Computed values

formula & case & functional & remark & pre-reactive complex energy relative to the separated reactants (free molecule and empty glass) [eV] \\
\hline
amorphous phase of GeSe2 & reaction Ge-Se + H2S → Ge-SH + H-Se of one molecule with one Ge-Se bond, at one 2.44 Å bond picked for a low transition state, with the attacked Ge bonded to 2 Se, and the leaving Se to 2 Ge at an angle of 94° to the bond & PBE0-D3(BJ) on r²SCAN+rVV10 geometries & not checked against measurements; a learned potential made the glass & -0.30 \\
silicon-rich hydrogenated amorphous silicon nitride (SiN:H) with 13% H (modelled as Si52N56H16) & reaction Si-N + HCl → Si-Cl + H-N of one molecule with one Si-N bond, at one 1.76 Å bond picked for a low transition state, with the attacked Si bonded to 3 N and 1 Si, and the leaving N to 3 Si at angles of 106° and 117° to the bond & rev-vdW-DF2 on r²SCAN+rVV10 geometries & not checked against measurements; the glass is a bond-switching model & -0.38 \\
amorphous phase of GeSe & reaction Ge-Ge + HCl → Ge-Cl + H-Ge of one molecule with one Ge-Ge bond, at one 2.6 Å bond picked for a low transition state, with the attacked Ge bonded to 3 Se and 1 Ge, and the leaving Ge to 2 Se and 1 Ge at angles of 92° and 93° to the bond & rev-vdW-DF2 on r²SCAN+rVV10 geometries & not checked against measurements; a learned potential made the glass & 0.00 \\
amorphous phase of MgSiO3 & reaction Mg-O + H2 → Mg-H + H-O of one molecule with one Mg-O bond, at one 2.03 Å bond picked as typical, with the attacked Mg bonded to 5 O, and the leaving O to 1 Si and 2 Mg at angles of 121° and 124° to the bond & r²SCAN+rVV10 & not checked against measurements; a learned potential made the glass; the search is unsure in glasses with a metal & 0.31 \\
hybrid organosilica glass (SiCOH) with CH2 substituted for one in four bridging oxygens (simulation cell Si32C16O48H32) & reaction Si-O + CH3OH → Si-OCH3 + H-O of one molecule with one Si-O bond, at one 1.62 Å bond picked as typical, with the attacked Si bonded to 3 O and 1 C, and the leaving O to 2 Si at an angle of 133° to the bond & r²SCAN+rVV10 & not checked against measurements; the glass is a bond-switching model & -0.70 \\
amorphous phase of As2Se3 & reaction Se-Se + H2 → Se-H + H-Se of one molecule with one Se-Se bond, at one 2.36 Å bond picked as typical, with the attacked Se bonded to 1 Se and 1 As, and the leaving Se to 1 Se and 1 As at an angle of 108° to the bond & rev-vdW-DF2 on r²SCAN+rVV10 geometries & not checked against measurements; a learned potential made the glass & 0.58 \\
amorphous phase of Ta3N5 & reaction Ta-N + H2 → Ta-H + H-N of one molecule with one Ta-N bond, at one 2.2 Å bond picked for a low transition state, with the attacked Ta bonded to 6 N, and the leaving N to 4 Ta at angles of 96°, 98° and 160° to the bond & r²SCAN+rVV10 & not checked against measurements; a learned potential made the glass; the search is unsure in glasses with a metal & 0.47 \\
amorphous SiOₓ with x = 1.75 (modelled as Si40O70) & reaction Si-O + H2 → Si-H + H-O of one molecule with one Si-O bond, at one 1.63 Å bond picked as typical, with the attacked Si bonded to 3 O and 1 Si, and the leaving O to 2 Si at an angle of 144° to the bond & r²SCAN on r²SCAN+rVV10 geometries & not checked against measurements; the glass is a bond-switching model & -0.05 \\
amorphous phase of GeS2 & reaction S-S + H2 → S-H + H-S of one molecule with one S-S bond, at one 2.06 Å bond picked for a low transition state, for a low product and as typical, with the attacked S bonded to 1 S and 1 Ge, and the leaving S to 1 S and 1 Ge at an angle of 101° to the bond & PBE0-D3(BJ) on r²SCAN+rVV10 geometries & not checked against measurements; a learned potential made the glass & -0.15 \\